Computed values

Compound; Space group; Functional; Density of electronic states g(E) within roughly 0.4 eV on either side of the Fermi level [states/eV per atom]
ordered Hf0.75Ti0.25Pd3; P-3m1; HSE06 hybrid DFT; 0.167